Computed values

Compound  Symmetry  Functional  Calculated bandgap energy [eV]
NaFeBr4  Pnma  r²SCAN+U+rVV10  2.31